DFT results

[GGA-PBE] SmSI (P21/c, monoclinic): density = 5.65 g/cc, energy relative to competing phases = 47 meV per atom [experimental value: SmSI (rhombohedral, R-3m): density = 5.28 g/cm³ (X-ray density)]
[r²SCAN] ZnPH (Pmn21, orthorhombic): density = 3.02 g/cc, energy relative to competing phases = 64 meV per atom
[r²SCAN+U] BaFe2O4 (I-4, tetragonal): density = 4.30 g/cc, energy relative to competing phases = 42 meV per atom [experimental value: BaFe2O4 (hexagonal, P63/mmc): density = 4.78 g/cm³ (298 K, X-ray)]
[r²SCAN] black dioptase (CuSiO3) (R-3, rhombohedral): density = 2.98 g/cc, energy relative to competing phases = 50 meV per atom, E_coh = 5.49 eV per atom